{"formula": "tungsten mononitride", "sg": "Cm", "xc": "r²SCAN", "volume-normalised absorption cross-section of a small spherical particle in water over 400–700 nm [μm²/μm³]": 7.5, "volume-normalised absorption cross-section of a small spherical particle in water over 700–1350 nm [μm²/μm³]": 3.5}
{"formula": "ZrPdAu", "sg": "I4mm", "xc": "r²SCAN", "volume-normalised absorption cross-section of a small spherical particle in water over 400–700 nm [μm²/μm³]": 10, "volume-normalised absorption cross-section of a small spherical particle in water over 700–1350 nm [μm²/μm³]": 5.7}